First-principles data

* the reaction Ti(N(CH3)2)2Cl2* + H* → Ti(N(CH3)2)Cl2* + HN(CH3)2* on Si/Ti-terminated C54-TiSi2(131) (axes a < b < c): rev-vdW-DF2 Ti-N distance in the transition state (breaking bond) 3.41 Å, N-H distance in the transition state (forming bond) 1.58 Å, magnitude of the transition state's imaginary frequency (rigid slab) 782 cm-1, net Bader charge on the adsorbate in the transition state -0.79 e, zero-point correction to the forward barrier -0.06 eV